When monoclinic Ag$_{2}$Pd (C2/m, No. 12) is calculated with r2SCAN, the bulk resistivity at room temperature is 2.0 μΩ cm.
We ran r2SCAN on Ca2Ir2Cu (Immm) and found that its bulk resistivity at room temperature is 10.0 μΩ cm.
When tetragonal Ni$_{9}$Ge$_{2}$S$_{2}$ (I$\bar{4}$m2, No. 119) is calculated with r2SCAN, the bulk resistivity at room temperature is 56.0 μΩ cm.
When hexagonal Pd$_{5}$Cr (P$\bar{6}$2m, No. 189) is calculated with PBEsol, the bulk resistivity at room temperature is 61.0 μΩ cm.
When orthorhombic IrCo$_{5}$ (Amm2, No. 38) is calculated with PBEsol, the bulk resistivity at room temperature is 19.0 μΩ cm.
We ran r2SCAN on Ti2GeN (P63/mmc) and found that its bulk resistivity at room temperature is 19.0 μΩ cm.
We ran r2SCAN on Pt5TlSi (P4/mmm) and found that its bulk resistivity at room temperature is 18.0 μΩ cm.
We ran r2SCAN on trigonal In$_{3}$Pt$_{2}$ (P$\bar{3}$m1, No. 164) and found that its bulk resistivity at room temperature is 9.2 μΩ cm.